Simulation summary

GaAl4P4As (Cm, monoclinic) by PET-OMat-S (machine-learned potential) → energy of formation -0.56 eV per atom
Ni2Zn2Ge (P-3m1) by PBEsol → energy of formation -0.26 eV per atom
PtCd2Ag2 (Cm, monoclinic) by SOGGA (remark: doubtful: it includes the strain energy of another functional's geometry) → energy of formation -0.12 eV per atom
Er2Ru3AuSn2 (P-4m2, tetragonal) by r²SCAN → energy of formation -0.46 eV per atom
ilmenite-type ZnSnO3 (R-3) by SevenNet-l3i5 (machine-learned potential) → energy of formation -1.51 eV per atom
PdPt3Ge2 (Pmc21) by r²SCAN → energy of formation -0.43 eV per atom
TiSbSe4 (C2/m, monoclinic) by r2SCAN+D3(BJ) → energy of formation -0.73 eV per atom
ordered Zr0.5Ti0.5Te3 (P-1, triclinic) by rVV10 → energy of formation -0.54 eV per atom
Bi4O7 (P-1, triclinic) by GAM (remark: doubtful: it includes the strain energy of another functional's geometry) → energy of formation -1.03 eV per atom
ScHfSn (P4/nmm, tetragonal) by PBEsol → energy of formation -0.55 eV per atom
Pb4CdS5 (I4, tetragonal) by TM (remark: doubtful: it includes the strain energy of another functional's geometry) → energy of formation -0.59 eV per atom
YZnFeO6 (P312, trigonal) by PBEsol → energy of formation -1.57 eV per atom